* Ni2Pb4Zn (space group C2/m, No. 12): r2SCAN meta-GGA a 7.745 angstrom, b-axis length 4.455 angstrom, lattice parameter c 9.260 angstrom, density ρ 10.96 g/cc, avg. NN distance rNN 2.666 angstrom, mean nearest-neighbour (NN) distance of lead for a coordination number of 4 2.811 angstrom
* Al4AsInN4 (space group I-4, No. 82): HSE06 hybrid DFT a 7.396 angstrom, lattice parameter c 4.824 angstrom, density ρ 4.452 g/cc, avg. NN distance rNN 1.979 angstrom, mean nearest-neighbour (NN) distance of arsenic for a coordination number of 4 2.344 angstrom
* chalcopyrite BCuSe2, Sn_Cu, 1/8 substitution: r2SCAN meta-GGA a 5.406 angstrom, lattice parameter c 9.583 angstrom, mean dopant-site bond length (CN = 4) 2.735 angstrom, per-atom volume change ΔV/V0 3.515 %
* AlPd3Pt4 (space group C2/m, No. 12): r2SCAN meta-GGA a 5.531 angstrom, b-axis length 5.532 angstrom, lattice parameter c 8.232 angstrom
* InGa5Sb6 (space group P1), Cd substituting for In, 1 in 4: r2SCAN meta-GGA a 4.372 angstrom, b-axis length 7.600 angstrom, lattice parameter c 11.60 angstrom, mean dopant-site bond length (CN = 4) 2.748 angstrom, per-atom volume change ΔV/V0 -0.290 %
* Au2MnSn6 (space group Immm, No. 71): DFT (PBEsol) a 4.516 angstrom, b-axis length 6.570 angstrom, lattice parameter c 14.26 angstrom, density ρ 9.112 g/cc, avg. NN distance rNN 2.788 angstrom, shortest interatomic distance d_min 2.770 angstrom
* fergusonite CeNbO4, In_Nb, 1/4 substitution: DFT (PBEsol) a 7.133 angstrom, b-axis length 11.14 angstrom, lattice parameter c 5.168 angstrom, mean dopant-site bond length (CN = 4) 2.094 angstrom, per-atom volume change ΔV/V0 -0.200 %
* F6NaPtRb (space group P312, No. 149): r2SCAN meta-GGA a 5.670 angstrom, lattice parameter c 5.910 angstrom
* InPd4Sb3 (space group Imm2, No. 44): r2SCAN meta-GGA a 4.074 angstrom, b-axis length 11.35 angstrom, lattice parameter c 7.047 angstrom, density ρ 9.230 g/cc, avg. NN distance rNN 2.714 angstrom, shortest interatomic distance d_min 2.691 angstrom
* AgCoTi4 (space group P4/mmm, No. 123): r2SCAN meta-GGA a 2.967 angstrom, lattice parameter c 10.74 angstrom
* O2Si (space group R-3, No. 148): HSE06 hybrid DFT a 12.59 angstrom, lattice parameter c 7.379 angstrom
* Pd2YZn4 (space group P42/mnm, No. 136): r2SCAN meta-GGA a 7.356 angstrom, lattice parameter c 4.289 angstrom
* Hf3Si2 (space group P4/mbm), Ni substituting for Si, 1 in 12: r2SCAN meta-GGA a 7.003 angstrom, lattice parameter c 3.650 angstrom, mean dopant-site bond length (CN = 9) 2.711 angstrom, per-atom volume change ΔV/V0 -0.212 %
* RhCu3Al6 (space group P3m1): r2SCAN meta-GGA a 4.140 angstrom, lattice parameter c 9.965 angstrom, density ρ 5.113 g/cc, avg. NN distance rNN 2.463 angstrom, shortest interatomic distance d_min 2.424 angstrom
* VSnO2 (space group R-3m), Bi substituting for Sn, 1 in 7: r2SCAN meta-GGA a 3.099 angstrom, lattice parameter c 19.88 angstrom, mean dopant-site bond length (CN = 2) 2.324 angstrom, per-atom volume change ΔV/V0 1.976 %
* Pd8Sc2Te (space group P4/mmm, No. 123), Se_Te, 1/4 substitution: r2SCAN meta-GGA a 4.028 angstrom, lattice parameter c 11.24 angstrom, mean dopant-site bond length (CN = 8) 2.618 angstrom, per-atom volume change ΔV/V0 -0.844 %
* As4Ga6NSb (space group Cm, No. 8): r2SCAN meta-GGA a 14.71 angstrom, b-axis length 3.909 angstrom, lattice parameter c 9.325 angstrom
* Ba4SeTe3 (space group Pmmm), As substituting for Te (site 2 of 2), 1 in 12: HSE06 hybrid DFT a 4.862 angstrom, b-axis length 6.948 angstrom, lattice parameter c 9.857 angstrom, mean dopant-site bond length (CN = 6) 3.416 angstrom, per-atom volume change ΔV/V0 -0.738 %
* ordered MgSn0.5Si0.5As2 (space group I-4, No. 82): r2SCAN meta-GGA a 5.994 angstrom, lattice parameter c 11.35 angstrom
* ScTiCu4Al2 (space group Fddd), Zr substituting for Sc, 1 in 4: r2SCAN meta-GGA a 8.582 angstrom, b-axis length 8.583 angstrom, lattice parameter c 12.17 angstrom, mean dopant-site bond length (CN = 14) 2.845 angstrom, per-atom volume change ΔV/V0 0.341 %
* G-phase Al12Mn, Pd_Al, 1/24 substitution: r2SCAN meta-GGA a 7.401 angstrom, mean dopant-site bond length (CN = 11) 2.740 angstrom, per-atom volume change ΔV/V0 -0.741 %
* Sc3Ni4Ge2Si2 (space group Immm), Cu substituting for Ni, 25% Cu: r2SCAN meta-GGA a 3.873 angstrom, b-axis length 6.477 angstrom, lattice parameter c 12.85 angstrom, mean dopant-site bond length (CN = 10) 2.621 angstrom, per-atom volume change ΔV/V0 1.471 %
* AgGaTe2 (space group I-42d, No. 122), Zr_Ag, 1/8 substitution: r2SCAN meta-GGA a 6.383 angstrom, lattice parameter c 12.31 angstrom, mean dopant-site bond length (CN = 4) 2.829 angstrom, per-atom volume change ΔV/V0 2.100 %
* V2W3C2N3 (space group P3m1), O substituting for N (next to 6 W), 1 in 12: r2SCAN meta-GGA a 2.850 angstrom, lattice parameter c 13.81 angstrom, mean dopant-site bond length (CN = 6) 2.220 angstrom, per-atom volume change ΔV/V0 0.280 %